Relaxed structures from a DFT study of these cases:
- P on Si's site with added H near the interface of Si3N4 on Si(001)
- P on Si's site near the interface of Si3N4 on Si(001)

They can include metastable forms and reference structures, such as a clean host or a free molecule. Learned potentials proposed many of the starting structures, and made any amorphous part.

A periodic cell (H19N72PSi162, charge +2), relaxed in r2SCAN:
254
Lattice="11.5491 0 0 0 11.5491 0 0.5542 0.4135 28.1478" pbc="T T T"
N 6.866 3.543 0.036
Si 6.563 8.959 0.023
N 11.413 5.038 0.097
N 6.567 10.647 0.125
H 0.091 6.016 0.23
N 4.039 3.95 0.465
N 4.162 0.233 0.573
Si 9.72 0.475 0.778
Si 9.924 4.575 0.963
Si 9.717 8.484 0.96
Si 2.483 3.467 1.132
Si 5.639 3.815 1.208
Si 2.554 11.528 1.227
Si 2.813 7.733 1.311
Si 5.651 11.423 1.403
Si 5.208 7.85 1.531
Si 9.966 2.389 2.195
Si 2.125 5.673 2.328
Si 9.768 6.409 2.364
Si 5.882 5.833 2.504
Si 9.627 10.225 2.471
Si 5.992 1.929 2.563
Si 2.163 9.644 2.562
Si 2.27 1.816 2.695
Si 5.714 9.687 2.924
Si 8.036 2.189 3.702
Si 0.183 6.071 3.678
Si 0.096 9.902 3.742
Si 0.201 2.179 3.761
Si 7.875 6.077 3.762
Si 3.958 5.796 3.88
Si 7.824 9.866 3.942
Si 4.148 1.952 4.041
Si 3.834 9.749 4.209
Si 0.181 4.133 5.093
Si 7.921 4.103 5.097
Si 0.165 7.945 5.111
Si 0.159 0.253 5.153
Si 7.869 0.297 5.198
Si 7.85 7.913 5.242
Si 4.052 3.948 5.285
Si 3.945 7.723 5.322
Si 4.015 0.138 5.476
Si 9.801 0.257 6.549
Si 6.02 4.044 6.548
Si 2.066 4.061 6.536
Si 9.821 4.092 6.489
Si 9.829 7.874 6.54
Si 2.006 0.276 6.642
Si 5.928 7.847 6.599
Si 1.993 7.859 6.604
Si 6.01 0.202 6.684
Si 9.79 2.199 7.903
Si 9.784 5.967 7.93
Si 2.111 9.831 7.903
Si 9.746 9.838 7.872
Si 2.054 2.199 7.975
Si 5.974 2.164 7.972
Si 2.081 5.946 7.953
Si 5.966 5.937 7.95
Si 5.97 9.762 7.964
P 11.709 10.084 9.108
Si 4.013 2.17 9.293
Si 7.9 2.167 9.314
Si 11.683 2.224 9.303
Si 7.874 5.946 9.315
Si 11.711 5.889 9.283
Si 4.019 5.952 9.289
Si 4.017 9.787 9.331
Si 7.883 9.754 9.364
H 11.66 8.923 10.039
Si 4.025 0.203 10.593
Si 7.875 0.203 10.6
Si 11.71 0.282 10.624
Si 4.002 4.071 10.69
Si 7.872 4.07 10.723
Si 4.017 7.834 10.697
Si 7.865 7.808 10.738
Si 11.716 4.07 10.8
Si 11.733 7.384 11.044
Si 2.116 0.176 11.947
Si 5.946 0.224 11.934
Si 9.782 11.64 11.952
Si 2.13 4.061 12.121
Si 5.913 4.083 12.057
Si 9.777 4.056 12.113
Si 5.915 7.829 12.112
Si 9.731 7.729 12.186
Si 2.185 7.776 12.203
Si 9.814 2.03 13.268
Si 5.879 2.123 13.322
Si 2.055 9.841 13.345
Si 5.973 9.869 13.281
Si 2.14 2.074 13.362
Si 9.81 9.745 13.371
Si 5.877 5.906 13.574
Si 2.16 5.87 13.674
Si 9.786 5.857 13.664
Si 7.854 1.997 14.528
Si 11.727 2.006 14.602
Si 4.045 10.012 14.577
Si 7.859 9.726 14.68
Si 11.706 9.763 14.741
Si 4.026 2.178 14.801
Si 7.786 5.825 14.96
Si 11.764 5.905 15.028
Si 4.048 5.906 15.165
Si 7.854 11.704 15.93
Si 4.12 8.216 15.987
Si 11.638 11.717 16.036
Si 4.013 0.266 16.136
Si 7.869 3.713 16.083
Si 11.723 3.767 16.112
Si 7.774 7.859 16.158
Si 11.839 7.966 16.27
Si 4.001 3.784 16.597
H 9.614 9.78 17.115
Si 9.68 0.667 17.299
Si 9.8 3.138 17.294
Si 9.739 8.296 17.323
Si 2.362 8.676 17.413
Si 6.033 11.686 17.4
Si 1.992 11.779 17.414
Si 5.91 8.523 17.478
Si 6.18 3.193 17.655
Si 1.814 3.295 17.749
N 6.078 10.122 18.191
N 2.105 10.24 18.265
N 6.29 1.534 18.457
N 1.629 1.63 18.486
N 2.771 7.424 18.549
N 5.657 7.358 18.733
H 6.385 6.652 18.803
N 9.813 3.99 18.869
N 6.659 4.323 18.937
N 1.344 4.519 18.938
H 11.588 7.169 18.903
H 6.793 10.086 18.928
N 4.024 5.087 19.427
Si 4.181 6.821 19.411
N 11.128 9.885 19.444
Si 9.924 11.149 19.421
Si 1.356 7.322 19.55
Si 9.818 8.711 19.628
Si 8.234 4.06 19.673
Si 11.338 4.244 19.761
Si 1.241 10.142 19.805
Si 0.784 1.361 20.064
N 8.743 10.074 20.13
N 10.669 0.87 20.229
Si 6.429 1.675 20.225
Si 5.377 4.292 20.186
Si 2.48 4.883 20.268
H 10.049 1.648 20.43
N 7.836 2.612 20.612
N 1.636 8.723 20.552
N 5.113 2.694 20.691
N 0.514 2.923 20.659
N 1.755 6.322 20.822
N 1.592 11.528 20.814
H 4.01 10.252 20.872
N 9.295 7.755 20.988
N 8.401 5.043 21.082
H 6.115 8.629 21.077
N 4.166 7.167 21.181
N 10.959 5.065 21.265
N 6.001 0.553 21.507
Si 2.589 7.72 21.535
H 6.531 5.786 21.597
Si 8.346 9.208 21.61
N 5.792 5.096 21.659
Si 9.603 6.146 21.683
N 6.622 9.208 21.745
N 3.106 4.366 21.812
N 3.993 10.39 21.884
Si 11.257 3.486 22.047
Si 8.306 3.585 21.995
Si 4.891 1.79 22.154
Si 4.298 5.698 22.212
Si 2.661 11.469 22.235
Si 5.704 10.565 22.296
N 3.177 1.571 22.361
N 9.792 2.774 22.38
H 11.602 8.778 22.501
Si 2.513 3.103 22.837
H 11.033 11.571 22.798
N 11.315 7.973 23.047
N 2.421 8.078 23.119
N 0.829 3.039 23.217
N 8.971 9.537 23.234
N 9.298 6.413 23.416
N 7.998 3.807 23.706
N 5.448 2.035 23.811
Si 9.826 8.081 23.83
N 2.106 10.837 23.81
N 10.899 11.525 23.808
N 8.228 0.942 23.853
Si 9.111 2.412 23.903
N 4.227 5.946 23.914
Si 1.111 7.428 23.932
N 6.056 10.823 24.003
N 1.364 5.785 24.081
H 4.444 7.923 24.246
Si 9.236 11.082 24.174
Si 2.676 9.245 24.321
Si 6.594 0.882 24.437
N 3.088 3.528 24.376
H 0.599 5.269 24.505
Si 8.395 5.327 24.474
Si 2.831 5.203 24.739
N 4.308 8.823 24.699
Si 11.988 2.744 24.839
Si 0.807 11.54 24.77
N 7.05 6.305 24.884
Si 5.503 5.642 25.015
N 10.28 2.511 25.076
Si 4.476 2.799 25.065
N 1.412 8.428 25.33
Si 5.562 9.773 25.287
N 1.297 1.486 25.533
N 10.105 8.395 25.556
N 5.247 4.141 25.792
N 11.949 4.088 25.9
N 8.822 10.843 25.856
N 9.116 4.89 26.011
N 11.896 10.713 26.144
N 6.583 1.01 26.184
Si 10.309 3.728 26.247
N 3.931 1.736 26.314
N 6.99 8.846 26.285
Si 11.671 9.035 26.259
Si 8.83 9.229 26.349
Si 6.774 7.079 26.439
N 2.817 5.342 26.482
N 4.761 10.579 26.531
N 5.198 6.525 26.568
Si 2.312 1.723 26.932
Si 8.008 0.396 27.022
Si 5.043 0.638 26.993
H 4.028 10.048 26.982
Si 4.446 5.069 27.063
Si 1.42 4.583 27.151
H 10.268 3.276 27.637
Si 8.584 5.095 27.673
N 7.788 6.592 27.696
Si 12.006 11.079 27.816
N 9.034 1.343 27.897
N 2.059 3.189 27.938
H 2.979 8.332 28.032
N 11.611 9.254 28.032
N 2.041 11.891 27.994
H 7.753 2.986 28.12
H 8.392 7.322 28.065
N 8.847 9.008 28.062

A periodic cell (H19N72PSi162, charge +2), relaxed in r2SCAN:
254
Lattice="11.5491 0 0 0 11.5491 0 0.5542 0.4135 28.1478" pbc="T T T"
N 6.865 3.526 0.038
Si 6.562 8.949 0.026
N 11.413 5.007 0.11
N 6.574 10.64 0.13
H 0.099 5.981 0.264
N 4.039 3.905 0.468
N 4.163 0.222 0.573
Si 9.729 0.437 0.789
Si 9.72 8.462 0.946
Si 9.921 4.544 0.965
Si 2.478 3.437 1.136
Si 5.64 3.786 1.217
Si 2.557 11.514 1.228
Si 2.813 7.712 1.317
Si 5.65 11.408 1.407
Si 5.211 7.829 1.533
Si 9.958 2.343 2.244
Si 2.129 5.649 2.338
Si 9.764 6.378 2.386
Si 5.871 5.801 2.504
Si 9.636 10.172 2.502
Si 5.999 1.902 2.592
Si 2.167 9.625 2.568
Si 2.257 1.791 2.714
Si 5.707 9.665 2.926
Si 0.186 6.026 3.681
Si 0.196 2.125 3.801
Si 8.038 2.135 3.755
Si 7.86 6.032 3.76
Si 0.107 9.877 3.758
Si 3.956 5.777 3.895
Si 7.81 9.849 3.948
Si 4.138 1.928 4.054
Si 3.831 9.739 4.218
Si 0.174 4.09 5.123
Si 7.926 4.063 5.129
Si 0.175 7.905 5.115
Si 0.14 0.192 5.227
Si 7.831 7.874 5.223
Si 7.92 0.234 5.278
Si 4.045 3.925 5.301
Si 3.944 7.709 5.334
Si 3.998 0.118 5.496
Si 9.823 4.016 6.525
Si 9.809 7.795 6.47
Si 2.064 4.032 6.557
Si 6.015 4.032 6.563
Si 5.926 7.842 6.608
Si 1.996 7.851 6.626
Si 2.001 0.217 6.691
Si 6.004 0.19 6.684
Si 9.821 11.616 6.685
Si 9.805 2.092 7.923
Si 9.805 5.924 7.921
Si 5.975 2.147 7.983
Si 2.045 2.164 7.989
Si 2.065 5.925 7.961
Si 5.964 5.928 7.965
Si 2.08 9.793 7.988
Si 5.946 9.771 7.97
Si 9.817 9.45 8.181
H 9.878 8.173 9.123
Si 4.01 2.167 9.297
Si 7.905 2.173 9.32
Si 11.685 2.175 9.334
Si 4.01 5.965 9.291
Si 7.884 5.979 9.31
Si 11.711 5.968 9.311
Si 4.015 9.779 9.335
P 0.254 9.803 9.398
Si 7.795 9.778 9.398
Si 4.027 0.201 10.598
Si 7.878 0.221 10.619
Si 11.743 0.208 10.64
Si 3.999 4.079 10.682
Si 7.878 4.088 10.711
Si 11.715 4.088 10.743
Si 4.016 7.848 10.709
Si 11.744 7.855 10.732
Si 7.835 7.839 10.752
Si 5.943 0.237 11.942
Si 2.128 0.21 11.972
Si 5.914 4.102 12.043
Si 9.799 11.671 11.959
Si 2.111 4.099 12.093
Si 9.794 4.094 12.085
Si 5.904 7.827 12.122
Si 9.79 7.825 12.079
Si 2.125 7.852 12.126
Si 2.142 2.123 13.348
Si 5.881 2.144 13.315
Si 9.82 2.072 13.251
Si 2.08 9.866 13.344
Si 5.975 9.874 13.282
Si 9.8 9.772 13.358
Si 2.137 5.945 13.599
Si 5.873 5.916 13.57
Si 9.812 5.946 13.573
Si 7.858 2.03 14.521
Si 11.731 2.039 14.595
Si 4.051 10.036 14.586
Si 7.86 9.748 14.678
Si 11.71 9.787 14.72
Si 4.023 2.214 14.793
Si 7.815 5.863 14.908
Si 11.764 5.941 14.984
Si 4.021 5.933 15.122
Si 7.862 11.73 15.915
Si 4.124 8.225 15.975
Si 11.639 11.739 16.016
Si 4.018 0.298 16.122
Si 7.883 3.756 16.065
Si 11.722 3.809 16.093
Si 7.779 7.875 16.143
Si 11.842 7.988 16.247
Si 3.996 3.821 16.578
H 9.611 9.798 17.123
Si 9.686 0.69 17.29
Si 9.805 3.166 17.282
Si 9.744 8.312 17.312
Si 2.365 8.687 17.401
Si 6.035 11.714 17.389
Si 1.995 11.797 17.404
Si 5.912 8.537 17.467
Si 6.184 3.228 17.641
Si 1.812 3.32 17.735
N 6.081 10.143 18.168
N 2.107 10.255 18.252
N 6.292 1.561 18.445
N 1.627 1.649 18.473
N 2.777 7.44 18.546
N 5.662 7.384 18.738
H 6.399 6.689 18.823
N 9.816 4.006 18.866
N 6.661 4.342 18.937
N 1.344 4.534 18.936
H 11.592 7.187 18.896
H 6.782 10.106 18.92
N 4.027 5.102 19.43
Si 4.187 6.837 19.409
N 11.134 9.896 19.438
Si 9.93 11.16 19.41
Si 1.36 7.336 19.543
Si 9.824 8.719 19.619
Si 8.237 4.073 19.668
Si 11.341 4.256 19.759
Si 1.246 10.155 19.796
Si 0.788 1.374 20.054
N 8.751 10.083 20.125
N 10.674 0.881 20.221
Si 6.43 1.689 20.215
Si 5.38 4.305 20.186
Si 2.481 4.896 20.265
H 10.052 1.661 20.407
N 1.642 8.738 20.548
N 7.839 2.622 20.605
N 5.116 2.706 20.691
N 0.518 2.933 20.656
N 1.756 6.336 20.817
N 1.598 11.541 20.805
H 4.009 10.252 20.87
N 9.301 7.763 20.983
N 8.402 5.051 21.082
H 6.123 8.642 21.061
N 4.169 7.175 21.183
N 10.961 5.072 21.268
N 6.003 0.561 21.498
Si 2.591 7.73 21.529
H 6.529 5.795 21.604
Si 8.351 9.215 21.601
N 5.792 5.103 21.664
Si 9.604 6.152 21.68
N 6.627 9.216 21.736
N 3.102 4.376 21.812
N 3.996 10.396 21.882
Si 11.258 3.49 22.044
Si 8.308 3.591 21.989
Si 4.894 1.796 22.148
Si 4.296 5.705 22.214
Si 2.663 11.475 22.229
Si 5.708 10.572 22.287
N 3.179 1.577 22.358
N 9.793 2.777 22.378
H 11.602 8.763 22.486
Si 2.513 3.107 22.833
H 11.034 11.566 22.798
N 11.315 7.967 23.045
N 2.421 8.075 23.116
N 0.827 3.039 23.217
N 8.972 9.537 23.231
N 9.293 6.415 23.415
N 7.997 3.807 23.703
N 5.449 2.031 23.809
Si 9.825 8.08 23.824
N 2.106 10.836 23.805
N 10.899 11.521 23.808
N 8.23 0.94 23.852
Si 9.11 2.412 23.897
N 4.225 5.943 23.921
Si 1.112 7.424 23.928
N 6.058 10.822 24
N 1.364 5.782 24.091
H 4.443 7.918 24.246
Si 9.236 11.078 24.17
Si 2.676 9.244 24.315
Si 6.596 0.88 24.435
N 3.087 3.523 24.375
H 0.596 5.268 24.512
Si 8.392 5.326 24.471
Si 2.831 5.197 24.745
N 4.308 8.819 24.698
Si 11.986 2.738 24.838
Si 0.806 11.533 24.768
N 7.046 6.299 24.89
Si 5.5 5.633 25.021
N 10.277 2.505 25.074
Si 4.474 2.79 25.061
N 1.414 8.425 25.325
Si 5.564 9.768 25.281
N 1.295 1.479 25.533
N 10.104 8.388 25.552
N 5.248 4.128 25.793
N 11.946 4.077 25.907
N 8.821 10.834 25.853
N 9.112 4.884 26.011
N 11.895 10.705 26.144
N 6.589 1.005 26.186
Si 10.304 3.722 26.244
N 3.932 1.723 26.31
N 6.991 8.836 26.286
Si 11.67 9.025 26.251
Si 8.828 9.22 26.344
Si 6.771 7.069 26.446
N 2.819 5.324 26.491
N 4.769 10.571 26.533
N 5.198 6.506 26.582
Si 2.313 1.707 26.928
Si 5.047 0.631 26.993
H 4.035 10.038 26.98
Si 8.013 11.932 27.02
Si 4.449 5.045 27.071
Si 1.422 4.563 27.157
H 10.243 3.27 27.64
Si 8.579 5.082 27.673
N 7.788 6.581 27.701
Si 12.015 11.057 27.817
N 9.049 1.314 27.909
N 2.057 3.165 27.938
H 2.978 8.31 28.037
N 11.615 9.233 28.027
N 2.043 11.875 27.994
H 7.751 2.971 28.116
H 8.392 7.308 28.074
N 8.849 9 28.06

A periodic cell (H19N72PSi162, charge +2), relaxed in r2SCAN:
254
Lattice="11.5491 0 0 0 11.5491 0 0.5542 0.4135 28.1478" pbc="T T T"
N 6.864 3.524 0.043
Si 6.561 8.946 0.028
N 11.413 5.015 0.11
N 6.569 10.636 0.136
H 0.086 5.995 0.245
N 4.039 3.919 0.468
N 4.156 0.216 0.577
Si 9.716 0.455 0.788
Si 9.921 4.552 0.971
Si 9.715 8.466 0.959
Si 2.479 3.446 1.135
Si 5.636 3.789 1.216
Si 2.547 11.515 1.229
Si 2.808 7.716 1.316
Si 5.644 11.407 1.408
Si 5.205 7.83 1.535
Si 9.957 2.363 2.216
Si 2.122 5.656 2.337
Si 9.764 6.389 2.372
Si 5.877 5.809 2.51
Si 9.618 10.2 2.479
Si 5.988 1.902 2.59
Si 2.147 9.625 2.567
Si 2.258 1.8 2.706
Si 5.7 9.663 2.932
Si 8.031 2.159 3.731
Si 0.182 6.051 3.686
Si 0.195 2.155 3.778
Si 7.869 6.047 3.765
Si 0.082 9.888 3.753
Si 3.953 5.766 3.885
Si 7.806 9.852 3.95
Si 4.127 1.925 4.059
Si 3.811 9.737 4.213
Si 0.178 4.113 5.104
Si 7.926 4.08 5.114
Si 0.17 7.927 5.118
Si 0.155 0.23 5.174
Si 7.877 0.263 5.231
Si 7.846 7.888 5.235
Si 4.05 3.922 5.297
Si 3.952 7.703 5.32
Si 3.981 0.096 5.512
Si 2.066 4.042 6.542
Si 9.827 4.063 6.508
Si 9.82 7.846 6.529
Si 9.812 0.203 6.588
Si 6.021 4.035 6.555
Si 5.924 7.842 6.601
Si 1.988 7.88 6.621
Si 1.962 0.221 6.701
Si 5.992 0.191 6.691
Si 9.801 2.162 7.917
Si 2.078 5.936 7.937
Si 9.807 5.948 7.931
Si 9.74 9.773 7.888
Si 2.052 2.177 7.975
Si 5.973 2.154 7.976
Si 5.969 5.929 7.956
Si 2.059 9.789 7.974
Si 5.949 9.758 7.968
Si 4.01 2.167 9.293
Si 7.9 2.158 9.316
Si 11.692 2.176 9.32
Si 11.726 5.923 9.3
Si 4.014 5.965 9.28
Si 7.888 5.95 9.31
Si 7.852 9.741 9.33
Si 3.991 9.781 9.308
P 11.328 9.748 9.615
H 10.151 9.737 10.488
Si 4.039 0.194 10.585
Si 7.905 0.191 10.596
Si 11.729 0.258 10.672
Si 4 4.077 10.678
Si 7.878 4.069 10.714
Si 4.037 7.849 10.69
Si 7.89 7.818 10.73
Si 11.722 4.072 10.75
Si 11.757 7.735 10.786
Si 5.96 0.222 11.923
Si 2.139 0.198 11.957
Si 5.914 4.094 12.041
Si 9.791 11.718 11.991
Si 2.117 4.087 12.095
Si 9.792 4.088 12.09
Si 2.161 7.839 12.128
Si 5.934 7.834 12.097
Si 9.799 7.767 12.129
Si 2.145 2.108 13.347
Si 5.885 2.131 13.304
Si 9.807 2.091 13.288
Si 9.823 9.77 13.34
Si 2.083 9.859 13.337
Si 5.988 9.87 13.272
Si 2.143 5.931 13.604
Si 5.886 5.917 13.557
Si 9.803 5.914 13.611
Si 7.843 2.034 14.538
Si 11.735 2.032 14.601
Si 4.059 10.023 14.578
Si 7.873 9.743 14.667
Si 11.717 9.783 14.721
Si 4.027 2.196 14.787
Si 7.806 5.848 14.929
Si 11.769 5.93 14.995
Si 4.032 5.93 15.117
Si 7.867 11.722 15.915
Si 4.127 8.22 15.976
Si 11.646 11.732 16.021
Si 4.023 0.284 16.122
Si 7.872 3.75 16.086
Si 11.731 3.798 16.102
Si 7.785 7.874 16.14
Si 11.846 7.983 16.25
Si 4.003 3.808 16.573
H 9.614 9.792 17.123
Si 9.691 0.683 17.291
Si 9.807 3.16 17.285
Si 9.748 8.306 17.315
Si 2.368 8.682 17.404
Si 6.038 11.703 17.392
Si 1.999 11.79 17.406
Si 5.915 8.532 17.468
Si 6.182 3.219 17.65
Si 1.817 3.312 17.74
N 6.082 10.135 18.175
N 2.112 10.249 18.255
N 6.294 1.55 18.45
N 1.634 1.643 18.477
N 2.78 7.433 18.546
N 5.665 7.375 18.734
H 6.399 6.676 18.817
N 9.817 4 18.869
N 6.66 4.335 18.944
N 1.348 4.528 18.939
H 11.596 7.179 18.896
H 6.783 10.097 18.926
N 4.03 5.097 19.433
Si 4.189 6.831 19.409
N 11.135 9.89 19.439
Si 9.931 11.154 19.412
Si 1.363 7.33 19.544
Si 9.825 8.714 19.623
Si 8.238 4.067 19.671
Si 11.343 4.251 19.761
Si 1.248 10.149 19.797
Si 0.79 1.368 20.056
N 8.752 10.078 20.127
N 10.676 0.875 20.222
Si 6.432 1.682 20.22
Si 5.381 4.299 20.191
Si 2.483 4.891 20.268
H 10.054 1.655 20.41
N 1.644 8.732 20.548
N 7.84 2.616 20.608
N 5.117 2.7 20.694
N 0.518 2.927 20.658
N 1.758 6.331 20.82
N 1.598 11.535 20.807
H 4.009 10.249 20.872
N 9.301 7.758 20.986
N 8.404 5.046 21.085
H 6.121 8.633 21.069
N 4.17 7.172 21.183
N 10.962 5.067 21.269
N 6.003 0.556 21.503
Si 2.592 7.727 21.531
H 6.532 5.788 21.608
Si 8.351 9.211 21.604
N 5.793 5.099 21.668
Si 9.605 6.147 21.683
N 6.626 9.212 21.739
N 3.104 4.371 21.814
N 3.995 10.391 21.884
Si 11.258 3.485 22.046
Si 8.309 3.585 21.993
Si 4.894 1.791 22.152
Si 4.297 5.702 22.216
Si 2.662 11.471 22.232
Si 5.707 10.566 22.291
N 3.179 1.573 22.36
N 9.793 2.772 22.38
H 11.6 8.765 22.491
Si 2.513 3.103 22.835
H 11.031 11.564 22.8
N 11.313 7.966 23.047
N 2.42 8.074 23.117
N 0.829 3.037 23.218
N 8.971 9.534 23.234
N 9.294 6.411 23.418
N 7.998 3.803 23.705
N 5.448 2.028 23.813
Si 9.824 8.077 23.829
N 2.105 10.835 23.808
N 10.898 11.52 23.81
N 8.228 0.937 23.857
Si 9.111 2.408 23.901
N 4.225 5.942 23.921
Si 1.111 7.423 23.93
N 6.056 10.818 24.003
N 1.363 5.781 24.089
H 4.441 7.916 24.247
Si 9.235 11.075 24.175
Si 2.675 9.243 24.318
Si 6.593 0.876 24.439
N 3.087 3.522 24.377
H 0.596 5.267 24.51
Si 8.393 5.322 24.475
Si 2.829 5.197 24.745
N 4.306 8.816 24.7
Si 11.986 2.738 24.839
Si 0.804 11.533 24.77
N 7.047 6.297 24.89
Si 5.5 5.632 25.02
N 10.279 2.504 25.076
Si 4.473 2.79 25.064
N 1.412 8.425 25.328
Si 5.561 9.765 25.285
N 1.294 1.479 25.534
N 10.103 8.387 25.556
N 5.247 4.129 25.794
N 11.946 4.078 25.906
N 8.819 10.832 25.858
N 9.111 4.88 26.015
N 11.893 10.706 26.145
N 6.582 0.999 26.189
Si 10.305 3.719 26.248
N 3.93 1.724 26.315
N 6.988 8.835 26.29
Si 11.669 9.026 26.256
Si 8.828 9.218 26.35
Si 6.771 7.067 26.447
N 2.817 5.328 26.49
N 4.763 10.567 26.535
N 5.196 6.509 26.579
Si 2.309 1.71 26.931
Si 5.04 0.627 26.994
H 4.026 10.035 26.979
Si 8.008 11.932 27.024
Si 4.446 5.051 27.068
Si 1.419 4.568 27.157
H 10.256 3.266 27.64
Si 8.579 5.08 27.678
N 7.784 6.577 27.705
Si 12.003 11.063 27.819
N 9.034 1.328 27.904
N 2.058 3.172 27.94
H 2.973 8.31 28.037
N 11.609 9.24 28.032
N 2.036 11.879 27.997
H 7.75 2.968 28.118
H 8.39 7.305 28.073
N 8.845 8.995 28.063
